First-principles data

Ta3Se7 (space group Pmmn, No. 59), without spin polarization by r2SCAN+rVV10 => energy of formation -0.82 eV per atom
Mo2GaB2 (space group I-4m2, No. 119) by r2SCAN meta-GGA => energy of formation -0.39 eV per atom
AlNbO3 (space group P-62m, No. 189) by r2SCAN meta-GGA => energy of formation -2.92 eV per atom
TiNb4Si2Sb (space group I4/mcm, No. 140) by r2SCAN meta-GGA => energy of formation -0.68 eV per atom
Ba2SbBr (space group R-3m, No. 166) by r2SCAN meta-GGA => energy of formation -1.80 eV per atom
WMn3Si4 (space group R3, No. 146) by r2SCAN meta-GGA => energy of formation -0.24 eV per atom
SrZrSe3 (space group Pnma, No. 62) by r2SCAN meta-GGA => energy of formation -1.87 eV per atom
La24MnPdCu22Bi32 (space group I-4, No. 82) by r2SCAN+rVV10 => energy of formation -0.78 eV per atom
Mg4(CN2)N2 (space group P212121) by HSE06 hybrid DFT => energy of formation -0.66 eV per atom
Li12Mg3Hf2Zr7N18 (space group Cm, No. 8) by r2SCAN meta-GGA => energy of formation -1.34 eV per atom
Sr2Bi3FeO12 (space group C2/m, No. 12) by r2SCAN meta-GGA => energy of formation -1.54 eV per atom
NbSb31O48 (space group P1, No. 1) by r2SCANh => energy of formation -1.40 eV per atom
MgTiON (space group P4/nmm, No. 129) by r2SCAN meta-GGA => energy of formation -2.39 eV per atom
ZnH2 (space group I-42d, No. 122) by r2SCAN meta-GGA => energy of formation 0.07 eV per atom
Cs3InTa2F14 (space group P21/m, No. 11) by r2SCAN meta-GGA => energy of formation -3.31 eV per atom
GaAl3O6 (space group Pmma) by HSE06 hybrid DFT => energy of formation -2.82 eV per atom
NiZrTe2 (space group P3m1, No. 156) by r2SCAN meta-GGA => energy of formation -0.88 eV per atom
MgSi2O5 (space group P2/c) by r2SCAN meta-GGA => energy of formation -3.01 eV per atom
Cd3ZnO4 (space group Pmn21) by r2SCAN meta-GGA => energy of formation -1.29 eV per atom
CeNiRhAs2 (space group P4/nmm, No. 129) by r2SCAN meta-GGA => energy of formation -0.98 eV per atom
Lu2PtGe (space group P21/m) by r2SCAN meta-GGA => energy of formation -1.17 eV per atom
NaBaSnSbO6 (space group F-43m) by HSE06 hybrid DFT => energy of formation -1.88 eV per atom
Ba3Ga4O9 (space group P-1, No. 2) by HSE06 hybrid DFT => energy of formation -2.40 eV per atom
MgAu2HfO4 (space group Pbcm, No. 57) by r2SCAN meta-GGA => energy of formation -2.14 eV per atom